- Cd4SSeTe2 (I-42m): PBEsol+D3(BJ)+U hole mass (harmonic mean over directions) 0.150 m_e
- CaNiZn (Imma, no. 74): PBEsol volume 17 Å³ per atom
- Ca₂SiO₄ (C2S) (P2₁/m, no. 11): r²SCAN+D3(BJ)-ATM (remark: without LO-TO splitting) highest zone-center phonon 981 cm⁻¹
- GaAlNAs (P3m1, no. 156), at 3 GPa: HSE06 density of states within about 0.2 eV of the Fermi level 0.091 states/eV per atom